At the r2SCAN meta-GGA level, CoS$_{5}$Sb$_{2}$Sr (P2$_{1}$/c) shows a mean atomic volume of 24.7 Å^3/atom. According to r2SCAN meta-GGA, BaFeSn (P4/nmm) has an E$_{f}$ of -0.23 eV atom⁻¹.